Simulation summary

Calculations on wurtzite ZnSe (P63mc) with DFT-LDA yield a lowest zone-center optical phonon frequency (negative if imaginary) of 49.17 cm-1.